DFT results

With ωB97X-D3(BJ), we obtain for gaseous PhCN⁺ (doublet, cation of: benzonitrile) a highest Hirshfeld spin population on one C atom that bears no H of 0.27, a lowest Hirshfeld spin population on one CH group of 0.04 and a highest Hirshfeld spin population on one CH group of 0.31.
Calculations on gaseous HC3N⁺ (doublet, cation of: cyanoacetylene) with ωB97X-D3(BJ) yield a highest Hirshfeld spin population on one C atom that bears no H of 0.19 and a Hirshfeld spin population on the N atom of 0.39.